Simulation summary

| crystal | space group | case | functional | remark | result |
|---|---|---|---|---|---|
| Ga2In2B2AsSb5 | Pmm2, orthorhombic | at a pressure of 1.5 GPa | hybrid DFT (HSE06) | - | calculated Eg (direct) 0.485 eV |
| Ru2Mo2Si3Ge | P4mm, tetragonal | - | DFT (r2SCAN) | - | average DOS within approximately ±0.2 eV of the Fermi level 0.604 states/eV per atom |
| SnSi2O6 | C222, orthorhombic | - | DFT (r2SCAN) | - | calculated Eg (direct) 3.991 eV |
| HfCoSi | R-3m, rhombohedral | cell parameters taken from VCoSi | DFT (r2SCAN) | - | incompressibility 310 GPa |
| CaPtGe2 | R-3m, rhombohedral | - | r2SCAN+rVV10 | - | atomic volume 20.0 A^3/atom |
| ZrTiGe | P-62m, hexagonal | at a pressure of 5 GPa | PET-MAD-S 1.6 (machine-learned potential) | - | atomic volume 18.0 A^3/atom |
| C2H8CdI2N4Te2 | P21/c | - | HSE06+D3 | - | avg. 1NN shell distance (Te site) 2.108 Å |
| La2PdHgSb2O2 | P-4m2, tetragonal | - | DFT (PBEsol) | - | average DOS within approximately ±0.2 eV of the Fermi level 0.323 states/eV per atom |
| Nb5CN4 | R-3m, rhombohedral | - | DFT (LDA) | doubtful | average DOS within approximately ±0.2 eV of the Fermi level 0.477 states/eV per atom |
| BaAgSbO4 | P-42c, tetragonal | - | DFT (r2SCAN) | - | calculated Eg (direct) 1.833 eV |
| ZrSiC2 | Pmc21, orthorhombic | - | PET-MAD-S 1.6 (machine-learned potential) | - | atomic volume 13.0 A^3/atom |
| Y2O2Te (yttrium oxytelluride) | I4/mmm, tetragonal | - | optB88-vdW | - | atomic volume 19.3 A^3/atom |